Compound	Symmetry	Case	Method	Result
monoclinic PdCu5Zn4	C2/m, #12	-	r²SCAN	average volume of palladium atoms by Bader partitioning 16.4 Å³; average volume of copper atoms by Bader partitioning 12.3 Å³; average volume of zinc atoms by Bader partitioning 12.0 Å³
triclinic CuNpO2(TeO3)2	P-1, #2	neptunium-237 Mössbauer spectra	r2SCAN+rVV10	δ(Np) relative to NpAl2 -58 mm/s
monoclinic Zr4Al2S	C2/m, #12	-	r²SCAN	C44 82.9 GPa; C55 64.7 GPa; C66 110 GPa; C15 7.6 GPa; C25 2.1 GPa; C35 -9.9 GPa
hexagonal HoMgIn	P-62m, #189	-	r²SCAN	average volume of holmium atoms by Bader partitioning 20.4 Å³; average volume of magnesium atoms by Bader partitioning 8.3 Å³; average volume of indium atoms by Bader partitioning 46.1 Å³
tetragonal Sr8AgBi5	I-4, #82	-	r2SCAN shifted to the HSE06 gap + spin-orbit coupling	theoretical onset–gap separation (E_onset − E_gap) 0.13 eV; direct optical absorption onset E_onset at 10 μm⁻¹ 1.15 eV; direct optical absorption coefficient α at λ = 589 nm 32 per μm; ideal solar cell efficiency η (thickness L = 0.5 μm, direct absorption) 25.3 %
FeRhF6	P-31c	-	HSE06	theoretical bandgap 3.18 eV
monoclinic SnIrSe3	P21/m, #11	-	r2SCAN+rVV10	wavelength of the reflectance dip 540 nm; reflectivity at the dip 39 %
MoIr2Zn	P4/mmm	-	r²SCAN	V/N 14.2 A^3/atom
triclinic Cd6Si6O17(OH)2	P-1, #2	-	r²SCAN	convex hull distance ΔE_hull 1 meV/atom; E_coh 5.06 eV atom⁻¹; ρ 4.47 g/cm^3
hexagonal LaFeCo3B	P6/mmm, #191	-	r²SCAN	occupation n_5d per La atom 2.5; occupied La 5d band center relative to the Fermi level -2.87 eV; occupation n_4f per La atom 0.3; occupied La 4f band center relative to the Fermi level -1.80 eV; occupation n_3d per Fe atom 6.6; occupied Fe 3d band center relative to the Fermi level -3.05 eV
monoclinic AgInW2O8 (silver indium tungsten oxide)	P2/c, #13	-	r2SCAN shifted to the HSE06 gap	direct optical absorption onset E_onset at 1 μm⁻¹ 3.62 eV; theoretical onset–gap separation (E_onset − E_gap) 0.09 eV; direct optical absorption onset E_onset at 10 μm⁻¹ 3.69 eV; direct optical absorption coefficient α at λ = 589 nm 0.00 per μm; ideal solar cell efficiency η (thickness L = 0.5 μm, direct absorption) 0.8 %
Mg2PdGa6	C2/m	-	r²SCAN	spectral reflectance R(λ) at 450 nm 71 %; spectral reflectance R(λ) at 550 nm 73 %; spectral reflectance R(λ) at 633 nm 73 %; spectral reflectance R(λ) at 650 nm 73 %